{"formula": "Nb4Mo8Ir3Rh", "sg": "Cm", "xc": "r2SCAN+SOC", "electronic DOS in a window of about ±0.4 eV centered on the Fermi energy [states/eV per atom]": 0.975}
{"formula": "ZnGaAsS", "sg": "R3m", "case": "tin on the gallium site, 1 of 13 replaced", "xc": "GGA-PBEsol", "remark": "doubtful", "energy of substitution [eV]": 1.6}
{"formula": "InGa3P2Sb2", "sg": "P-4m2", "xc": "HSE", "unit-cell edge length a [Å]": 4.174, "c lattice constant [Å]": 11.83, "crystallographic density Dx [g/cm^3]": 5.071, "avg. NN distance rNN [Å]": 2.522, "mean interatomic distance between phosphorus and its 4 nearest neighbouring atoms [Å]": 2.503}
{"formula": "Hf2TiMo3N6", "sg": "P1", "case": "neutral hafnium vacancy (site 1 of 2), 36-atom simulation cell", "xc": "HSE", "electronic DOS in a window of about ±0.4 eV centered on the Fermi energy [states/eV per atom]": 0.230}
{"formula": "InGaAs2", "sg": "R-3m", "case": "(11-20) slab, slab thickness = 9.6 Å", "xc": "LDA", "remark": "doubtful: it includes the strain energy of another functional's geometry", "specific surface energy [J m⁻²]": 0.6}
{"formula": "Hf3Co4Ge2Si2", "sg": "Immm", "xc": "SOGGA", "electronic DOS in a window of about ±0.4 eV centered on the Fermi energy [states/eV per atom]": 0.654}
{"formula": "V2CoNi2Si4", "sg": "I4mm", "case": "(100) surface, 7.5 Å film", "xc": "r²SCAN", "net magnetic moment μ [Bohr magnetons per atom]": 0.2}
{"formula": "NiCu4", "case": "(110) film, about 8 Å thick ({210} on the underlying cubic axes), with Ir for the outermost Cu", "xc": "vdW-DF-cx", "vacuum work function [eV]": 4.7}
{"formula": "ZrTaSi", "sg": "P4/nmm", "case": "(100) surface, 3.8 Å film", "xc": "HSE", "vacuum work function [eV]": 3.7}
{"formula": "K3H2GeNO3", "sg": "P-1", "case": "bismuth on the germanium site, 1 of 4 replaced", "xc": "r2SCAN+rVV10", "M_tot per cell [μ_B]": 1, "maximum site-projected spin moment [μ_B]": 0.245}
{"formula": "HfCoSn", "sg": "P-62c", "case": "neutral tin-on-cobalt antisite (9-fold site), 36-atom simulation cell", "xc": "r²SCAN", "electronic DOS in a window of about ±0.4 eV centered on the Fermi energy [states/eV per atom]": 0.455}
{"formula": "Fe4Co6AlGa", "sg": "C2/m", "xc": "r²SCAN", "E_f [eV per atom]": -0.3}
{"formula": "Zr2InAl", "sg": "Pmmm", "xc": "r²SCAN", "V/N [Å³ per atom]": 21}
{"formula": "Pd12InSb3", "sg": "P4/mmm", "case": "tin on the antimony site (site 1 of 2), 1 of 6 replaced", "xc": "SOGGA", "electronic DOS in a window of about ±0.4 eV centered on the Fermi energy [states/eV per atom]": 0.386}
{"formula": "MgRh6Si4", "sg": "P-6m2", "xc": "r²SCAN", "unit-cell edge length a [Å]": 6.987, "c lattice constant [Å]": 3.649}
{"formula": "Pd3Cd", "sg": "Pm-3m", "xc": "r²SCAN", "V/N [Å³ per atom]": 16}
{"formula": "BaPd2Sn2", "sg": "P4/nmm", "xc": "mTASK", "electronic DOS in a window of about ±0.2 eV centered on the Fermi energy [states/eV per atom]": 0.488}
{"formula": "pyrite-type PbO2", "case": "(110) slab, slab thickness = 3.8 Å", "xc": "SG4", "remark": "doubtful: it includes the strain energy of another functional's geometry", "specific surface energy [J m⁻²]": 0.6}
{"formula": "V2Ru", "case": "(0001) film, about 13 Å thick ({111} on the underlying cubic axes)", "xc": "r²SCAN", "electronic DOS in a window of about ±0.2 eV centered on the Fermi energy [states/eV per atom]": 0.848}
{"formula": "MgZnSe2", "sg": "Pmn21", "case": "(100) surface, 6.1 Å film", "xc": "GGA-PBEsol", "specific surface energy [J m⁻²]": 0.5}
{"formula": "AuAg", "sg": "P-6m2", "case": "(11-20) slab, slab thickness = 4.3 Å", "xc": "r2SCAN+rVV10", "remark": "doubtful: it includes the strain energy of another functional's geometry", "specific surface energy [J m⁻²]": 1.3}
{"formula": "TiNb3Al8", "sg": "Cm", "xc": "GGA-PBEsol", "electronic DOS in a window of about ±0.4 eV centered on the Fermi energy [states/eV per atom]": 0.443, "TiAl2–NbAl2 mixing energy (Cmmm endmembers as reference) [meV/atom]": -3.269}
{"formula": "Cs2UO4", "sg": "I4/mmm", "case": "(100) slab, slab thickness = 4.4 Å", "xc": "r2SCAN+D3(BJ)-ATM", "ionization potential (IP) [eV]": 3.8}
{"formula": "MnFe4", "sg": "I4/mmm", "case": "(001) slab, slab thickness = 7.0 Å", "xc": "GGA-PBEsol", "net magnetic moment μ [Bohr magnetons per atom]": 2.3}
{"formula": "HfMo2Ga2", "sg": "P4/mbm", "case": "(100) surface, 10.3 Å film", "xc": "vdW-DF3-opt1", "remark": "doubtful: it includes the strain energy of another functional's geometry", "specific surface energy [J m⁻²]": 2.7}
{"formula": "Mn3AuN", "sg": "Pm-3m", "case": "neutral N vacancy, 35-atom cell", "xc": "PBEsol+DMFT", "remark": "not the ground state", "maximum long-time d-shell magnetic moment in the paramagnetic phase [μ_B]": 3.778, "highest instantaneous on-site magnetic moment of the d electrons [μ_B]": 3.894}
{"formula": "Y3In3Ga2N8", "sg": "Pm", "case": "neutral nitrogen vacancy (site 5 of 8), 32 atoms per supercell, pure elements as reference", "xc": "r²SCAN", "defect formation energy [eV]": 2.0}
{"formula": "Ru2Si", "sg": "C2/m", "case": "(100) slab, slab thickness = 9.7 Å", "xc": "GGA-PBEsol", "specific surface energy [J m⁻²]": 3.0}
{"formula": "SnPt3Se8", "sg": "C2/m", "case": "gallium on the platinum site (site 1 of 2), 1 of 6 replaced", "xc": "PET-OMat-S+D3(BJ) (machine-learned potential)", "energy of substitution [eV]": 0.1}
{"formula": "Al4GeSiO10", "sg": "Amm2", "case": "nitrogen on the oxygen site (site 4 of 6), 1 of 30 replaced", "xc": "PBEsol+D3", "M_tot per cell [μ_B]": 1, "maximum site-projected spin moment [μ_B]": 0.720}
{"formula": "CaBi2O6", "sg": "P-31m", "case": "(11-20) slab, slab thickness = 11.1 Å", "xc": "SCAN+rVV10", "ionization potential (IP) [eV]": 7.5}
{"formula": "InGa3Al2N6", "sg": "P31m", "xc": "N12-SX", "effective mass of electrons [m_0]": 0.26}